First-principles data

## gaseous RuH(CO)2⁺, singlet, cation of: dicarbonylhydridoruthenium
ωB97X-D3(BJ) results
Ru-H distance: 1.528 Å
Ru-C distance (center to ligand): 1.852 Å
C-Ru-C angle: 88 degrees
C-Ru-H angle: 85 degrees

## dissociation of gaseous Pt(CO)2(OH2) into Pt(CO)2 and H2O
CCSD(T)//ωB97X-D3(BJ) results
remark: not checked against measurements
bond dissociation energy at 0 K: 0.04 eV

## gas-phase reaction Hf(CH3O)(MeCp)2(CH3) → Hf(MeCp)2(CH3) + CH3O
optB88-vdW//PBE0-D3(BJ) results
remark: not checked against measurements
reaction enthalpy at 298 K: 439.5 kJ/mol

## EtSH adsorbed on amorphous Si3N4 with 4.3 NH2 and 4.3 NH per nm², coverage 0.86 per nm², intact
CCSD(T)-corrected RPA+rSE//r2SCAN+rVV10 results
remark: not checked against measurements; one small patch, and a learned potential made the glass; the surface is metastable, as it has a lower form
adsorption energy (negative if bound): -0.56 eV

## [Zn(H2O)6]²⁺(aq) + CH5N(aq) ⇌ [Zn(CH5N)(H2O)5]²⁺(aq) + H2O, ligand, in any protonation state: methylamine
ωB97M-V/C-PCM//B3LYP-D4 with no outer waters results
remark: the same calculation in ωB97M-V/SMD missed its lab check
log10 of the binding constant at 25 °C: 4.3

## gas-phase reaction e + N2H → N2 + H⁺ + 2e, parent molecule: diazenyl radical
B2GP-PLYP-D3(BJ)//ωB97X-D3(BJ) results
remark: not checked against measurements; the neutral has a lower form
thermochemical threshold energy at 0 K: 13.17 eV

## uncovered (111) face of aluminum, Cl atom (bonded to B) of intact adsorbed BCl3, coverage 0.91 per nm²
r2SCAN ΔSCF on r2SCAN+rVV10 geometries results
remark: not checked against measurements
core-level Cl 2p3/2 binding-energy shift (relative to Cl bonded to B in gaseous BCl3, after adding the adsorbate-free surface's work function): -3.61 eV
initial-state part of the Cl 2p3/2 shift (relative to Cl bonded to B in gaseous BCl3, after adding the adsorbate-free surface's work function): -1.29 eV
final-state (screening) part of the Cl 2p3/2 shift (relative to Cl bonded to B in gaseous BCl3, after adding the adsorbate-free surface's work function): -2.32 eV

## the N-terminated rock-salt TiN(111) / hcp Ru(0001) junction, listed from the bottom up, matched at 7:9 surface cells, strained by up to 1.2%, each crystal's close-packed rows turned from the last one's by 19°
PBEsol + Landauer transport results
remark: the same calculation in r2SCAN missed its lab check on sharp joins of pure metals; an idealized interface
specific resistance: 1.12 fΩ m²
mean electron reflection probability (incident from the lower TiN): 58.1 %
mean electron reflection probability (incident from the upper Ru): 67.5 %
Landauer conductance per area: 0.5586 ×10¹⁵ S/m²

## conversion of adsorbed CCCHO and adsorbed oxygen into adsorbed CCCO and adsorbed OH on Cu(111)
r2SCAN+rVV10//rev-vdW-DF2 results
remark: the same calculation in rev-vdW-DF2 missed its lab check
activation barrier from the separately adsorbed reactants: 1.07 eV

## beta-Ga2O3 (space group C2/m), Mg on Ga's site next to interstitial H, charge +1, spin 1/2, on the Ga site with 6 O at a mean 2.00 Å, about C1 symmetry, nucleus: O with 3 Ga at 1.84 to 1.97 Å, 3.04 Å from the atom with the most spin
r2SCAN on HSE06 geometries results
quadrupole coupling eQVzz/h of ¹⁷O: 4.17 MHz
net spin on the atom (in its Voronoi cell): 0.041 electrons

## HCl* → Cl* + H* on Al/Ir-terminated IrAl(110)
optB88-vdW//rev-vdW-DF2 results
remark: the same calculation in rev-vdW-DF2 missed its lab check; the saddle is mainly another motion than the bond's breaking
activation barrier from the adsorbed reactant: 0.08 eV
energy of the transition state relative to the gas-phase reactant: -0.22 eV

## low-cristobalite SiO2 (101) facet terminated by single silanols at 4.9/nm², C atom (in C6H19AlN3; bonded to 3 H and N; C-N 1.44 Å; one of 4 alike) of reacted Al(NMe2)3 (turned into C6H19AlN3 (with H from the slab, on O)), coverage 0.61 per nm²
PBEsol ΔSCF on r2SCAN+rVV10 geometries results
remark: not checked against measurements; other products may be lower
core-level C 1s binding-energy shift (relative to C bonded to 3 H and N in gaseous Al(NMe2)3): 0.11 eV